SbAsP$_2$ [#1], +6.75% shear strain between [010] and [100]; MACE-MPA-0+D3(BJ) (machine-learned potential); lowest zone-centre optic mode frequency (negative when imaginary): 76.02 cm^-1
Al5P3Sb2 [R3m]; PET-MAD-S 1.6 (machine-learned potential); lowest zone-centre optic mode frequency (negative when imaginary): 42.55 cm^-1
Sc$_4$InAl$_3$N$_8$ [#12]; GGA-PBE; hole effective mass m$_h$* harmonically averaged over directions: 0.464 m_0; shear modulus (VRH average): 137.0 GPa; VRH Young's modulus: 334.6 GPa
ZrV4N5 [I4/mmm]; r2SCAN meta-GGA; calculated bandgap energy: 0.00 eV